Computed values

Within r2SCAN with HSE06 band edges, substitutional F on the O site (F_O) in moganite (O₂Si) (8f (0.11, 0.16, 0.93), growth conditions giving the lowest defect formation energy) (remark: further charges may be stable) is found to have a formation energy E_f of the defect with charge +1 for a Fermi level at the top of the valence band of -2.85 eV, a formation energy E_f of the defect with charge 0 for a Fermi level at the top of the valence band of 2.44 eV and a formation energy E_f of the defect with charge -1 for a Fermi level at the top of the valence band of 7.62 eV.

Within r2SCAN+rVV10, the (010) surface of Ba2VS4 in P21/m (ending in half a plane of S over Ba2VS2 and 2 S) is found to have an out-of-plane displacement of outer sulfur atoms (positive away from the slab centre) of -0.03 angstrom.